Zr2Al2O7 (amorphous), one N2 molecule, at one cell's bottleneck, in a ring of 3 Al, 2 Zr and 5 O atoms, centred 1.27 Å from the nearest atom of the undisturbed glass, closest contact N to O 2.07 Å | r2SCAN+rVV10 (remark: not checked against measurements; a learned potential made the glass; bonds of the glass change; for the intact gas, which may also react with the glass; the gas is partly an ion, which semilocal DFT favours; one of the path's saddles is unconfirmed, so the barrier may be too low; a lower path may be missing) | overall permeation barrier along the optimal minimum-energy path (MEP) through the glass, referenced to the isolated gas species 4.98 eV | activation energy for diffusion, from the most stable site to the top of the easiest path through the glass 2.41 eV | zero-point energy correction to the permeation barrier 0.07 eV
amorphous TiSi2O6, one CH4 molecule, at one cell's bottleneck, in a ring of 1 Ti, 5 Si and 6 O atoms, centred 1.81 Å from the nearest atom of the undisturbed glass, closest contact H to O 2.07 Å | PBE0-D3(BJ) on r2SCAN+rVV10 geometries (remark: not checked against measurements; a learned potential made the glass) | overall permeation barrier along the optimal minimum-energy path (MEP) through the glass, referenced to the isolated gas species 1.89 eV | activation energy for diffusion, from the most stable site to the top of the easiest path through the glass 2.22 eV